DFT results

## HfO2 in Pca21, vacancy of O, charge -1, spin 1/2, on the O site with 4 Hf at a mean 2.18 Å, about C1 symmetry, nucleus: Hf with 6 O at 2.10 to 2.22 Å, 3.31 Å from the atom with the most spin
PBEsol on HSE06 geometries results
remark: hardly checked against measurements for such a metal; the electron may be partly the host's own; the orbital term is left out, and may be large; the isotropic part lacks core polarization
¹⁷⁷Hf isotropic hyperfine parameter a_iso: -8.12 MHz
¹⁷⁷Hf dipolar HFC A_dip (A∥ = A_iso + 2A_dip): 5.41 MHz